DFT results

Formula, System, Theory, Remark, Result
"surface reaction CH₃CHCH₂* → CH₂CHCH₂* + H* over PtSi(011), Si-terminated, axes b < a < c, with a preadsorbed Si density of 15.8 per nm²", 1.58 nm² cell, harmonic transition-state theory on r²SCAN+rVV10//rev-vdW-DF2, "the same calculation in rev-vdW-DF2 missed its lab check on clean surfaces' barriers; the barrier may be too high, as the path starts above the reactants' lowest state; the surface itself rearranges; the search may have missed a lower arrangement of the layer", log10 of the probability of reaction per surface impingement from the gas at 300 °C -4.6
adsorbate-free W (110) facet, "N atom (in C2H5N; bonded to 2 C, and to 2 W of the surface) of the adsorbed product of the step NMe2* → MeN=CH2* + H* (earlier: NMe2 is adsorbed alone), coverage 0.88 per nm²", r²SCAN on r²SCAN+rVV10 geometries, the product may have lower forms, "N Bader charge (ground state) -1.26 e; final-state partial charge on N from Bader analysis, including the charge of the core hole -1.22 e; number of electrons gained by the adsorbate on core-hole formation from Bader analysis, which overestimates the charge transfer 0.67"